PBEsol ΔSCF on r²SCAN+rVV10 geometries predicts that an O atom (in a molecule with no bond to the surface; bonded to 2 H; accepting an H bond from O, donating an H bond to O) of intact adsorbed H2O on amorphous SiO2 with 4.1 OH per nm² (coverage 0.69 per nm²) (remark: its lab check passed, but had no case like this; one small patch, and a learned potential made the glass; the surface is metastable, as it has a lower form) has an O 1s core-level binding energy (CLBE, from the surface's pre-adsorption vacuum level, aligned to one measured peak) of 539.09 eV and an EB(O 1s) − EB(substrate O 1s) of 0.93 eV.